Within r2SCAN ΔSCF on r2SCAN+rVV10 geometries, a C atom (in C8H13Pt; bonded to H and 2 C, and to 2 Ta of the surface) of reacted Pt(MeCp)Me3 (split into C8H13Pt (on Ta) and CH3 (on Ta)) on adsorbate-free Ta (110) facet (at a coverage of 0.81/nm²) (remark: not checked against measurements; other products may be lower) is found to have a core-level C 1s binding-energy shift (relative to C bonded to H, 2 C and Pt in gaseous Pt(MeCp)Me3, C-C 1.43 Å, C-Pt 2.33 Å, after adding the adsorbate-free surface's work function) of -1.09 eV, an initial-state part of the C 1s shift (relative to C bonded to H, 2 C and Pt in gaseous Pt(MeCp)Me3, C-C 1.43 Å, C-Pt 2.33 Å, after adding the adsorbate-free surface's work function) of 1.35 eV and a final-state (screening) part of the C 1s shift (relative to C bonded to H, 2 C and Pt in gaseous Pt(MeCp)Me3, C-C 1.43 Å, C-Pt 2.33 Å, after adding the adsorbate-free surface's work function) of -2.44 eV.

antipolar orthorhombic (Pbca) Hf0.5Zr0.5O2 with Ho on 12.5% of the cation sites and compensating vacancies on 3.12% of the O sites (stress-free, one quasi-random Hf14Zr14Ho4O62 cell) was studied in r2SCAN+rVV10, where its volume per cation site equals 34.09 Å³.

Within PBEsol ΔSCF on r2SCAN+rVV10 geometries, a surface Ga atom (bonded to 3 O, and to Cl of the adsorbate; 0.1 Å above the adsorbate-free surface's top heavy atom; Ga-O 1.77 to 1.91 Å, Ga-adsorbate Cl 2.30 Å; one of 2 alike) beside reacted ZrCl4 (split into Cl3Zr (on Ga and O) and Cl (on Ga)) on bare β-Ga2O3(010) (coverage 0.73 per nm²) (remark: its lab check passed, but had no case like this; the surface is metastable, as it has a lower form; its calibration, in a metal, may not carry over; other products may be lower) is found to have a core-level Ga 2p3/2 binding energy (from the vacuum level of the adsorbate-free surface, calibrated to one measured line) of 1123.02 eV.

a Ga vacancy near the interface of Al2O3 on In0.5Ga0.5As(110) (9.1 Å into the In0.5Ga0.5As from interface 2, the lower (110) face of In0.5Ga0.5As against Al2O3, at a site bonded to 4 As) was studied in TASK (remark: one site in one model; shallow levels aren't counted; the defect moves or rebonds away from this site), where its stable charge with the Fermi level at the VBM of In0.5Ga0.5As equals 1 e and its stable charge with the Fermi level at the CBM of In0.5Ga0.5As equals -3 e.

HCOOH* → HCOO* + H* on acac-precovered Rh(211) (1.7 acac/nm²) (1.78 nm² cell, acac: acetylacetonate) was studied in optB88-vdW//rev-vdW-DF2 (remark: the same calculation in rev-vdW-DF2 missed its lab check on clean surfaces' barriers; any barrier to entering the layer is left out), where its energy of the transition state relative to the gas-phase reactant equals -0.71 eV.

A Si interstitial (Si$_\text{i}$) in magnesium aluminium oxide spinel was studied in r2SCAN (remark: the guest may have taken a host atom's site), where its distance from the Si atom to its nearest neighbour, O (charge +4) equals 1.77 Å.

An ordered monolayer of the amine C4H11N (R-NH2 → RNH2*, R = butyl) on bare θ-TaN(0001), ending in Ta (3.84 molecules per nm², 2 per cell) was studied in rev-vdW-DF2 (remark: not checked against measurements), where its work function of the uncoated surface equals 5.26 eV.

Within ωB97M-V/SMD//B3LYP-D4 with no outer waters, the aqueous reaction [TaO(OH)$_{4}$(H$_{2}$O)]⁻ + C$_{6}$H$_{5}$NO$_{2}$ → [TaO(C$_{6}$H$_{4}$NO$_{2}$)(OH)$_{3}$]⁻ + 2 H$_{2}$O (ligand, in any protonation state: picolinate) (remark: not checked against measurements, and ωB97M-V/SMD's mean absolute error on binding constants is 9.3 log units) is found to have a log10 of the equilibrium constant at 25 °C of 8.8 and a standard Gibbs energy of reaction at 25 °C of -50.1 kJ/mol.

the aqueous reaction [Ge(OH)$_{5}$]⁻ + C$_{2}$H$_{5}$NO$_{2}$ → [Ge(C$_{2}$H$_{3}$NO$_{2}$)(OH)$_{3}$]⁻ + 2 H$_{2}$O (ligand, in any protonation state: acetohydroxamate) was studied in ωB97M-V/SMD//B3LYP-D4 with 12 explicit outer waters plus a DLPNO-CCSD(T) correction found without them (remark: not checked against measurements, and ωB97M-V/SMD's mean absolute error on binding constants is 2.5 log units), where its log10 of the equilibrium constant at 25 °C equals 8.2.

An O atom (bonded to 1 In and 3 Zn; 3.05 Å from the defect) at interstitial H (charge +1; as a hydroxyl; nearest metals In at 2.4 Å, Zn at 2.4 Å, Zn at 2.5 Å, Zn at 2.6 Å and Zn at 2.7 Å) in amorphous indium gallium zinc oxide with an atomic ratio of In:Ga:Zn = 2:1:3 was studied in LAK on r2SCAN geometries (remark: such values missed their lab check; a learned potential made the glass; the sign means little, as η is near 1), where its quadrupole coupling C_Q of ¹⁷O equals -2.09 MHz.

The reaction SiH2(g) + CH3* → CH2(SiH3)* (insertion in a surface bond) at a surface Si atom on (11-20) surface of 4H-SiC with H adsorbed on the remaining sites (H* on a neighboring C, 1.07 nm² periodic cell) was studied in RPBE//r2SCAN+rVV10 (remark: not checked against measurements), where its adsorption energy before reaction (negative if bound) equals -0.04 eV and its reaction energy (from the separated reactants to the product) equals -2.10 eV.

Within RPBE//rev-vdW-DF2, the reaction H2* → 2 H* on Ni/Si-terminated NiSi(111) precovered with 1.9 (EtCp) per nm² (cell cross-section 1.54 nm^2) (remark: any barrier to entering the layer is left out) is found to have an energy of the transition state relative to the gas-phase reactant of 0.30 eV.